Simulation summary

an O vacancy near the interface of SiO2 on Si(110), 3.5 Å into the amorphous SiO2 from interface 1, at a site bonded to 2 Si by HSE06 hybrid DFT (remark: one site in one model; one charge is only metastable; not converged with the cell's size; this method missed its lab check) -> energy of the +2/+1 charge transition level above the valence-band maximum of silicon -0.64 eV, trap depth below the Si conduction band, +2/+1 transition 1.76 eV, +2/+1 trap level above the valence band edge of amorphous SiO2 2.90 eV, trap depth below the conduction band of amorphous SiO2, +2/+1 transition 4.57 eV, energy of the +2/0 charge transition level above the valence-band maximum of silicon -1.20 eV, trap depth below the Si conduction band, +2/0 transition 2.33 eV
a Si dangling bond (backed by two Si and one O) near the interface of La-doped HfO2/SiO2 on Si(001), 0.4 Å into the Si from interface 4, the lower (001) face of Si against SiO2 by TASK (remark: one site in one model; one charge is only metastable; the same calculation in HSE06 failed its lab check) -> energy of the +1/0 charge transition level above the valence-band maximum of silicon -0.22 eV